Calculated properties

Formula, Symmetry, Functional, Incompressibility [GPa]
monoclinic Bi1 Cd1 P1, No. 5, r2SCAN+rVV10, 35
triclinic Br2 S2 V1, No. 2, r2SCAN+rVV10, 24
CdIn4P4S, R3m, r2SCAN+rVV10, 69
rhombohedral Cl6 Mn1 Nb1, No. 148, r2SCAN+U, 27
monoclinic Cu2 Ge1 Mg1 S3 Se1, No. 8, DFT-r2SCAN, 73
orthorhombic Al1 Ge3 Hf2, No. 38, DFT-r2SCAN, 121
rhombohedral C4 Ca1 Mg3 O12, No. 148, DFT-r2SCAN, 107
monoclinic Nd1 S6 Tm3, No. 11, DFT-r2SCAN, 81
orthorhombic Au1 Si3 Y2, No. 70, DFT-r2SCAN, 109
OsGa3, P42/mnm, DFT-r2SCAN, 136
orthorhombic B1 C1 V2, No. 63, DFT-r2SCAN, 282
tetragonal Mn7 Ni9, No. 139, DFT-r2SCAN, 160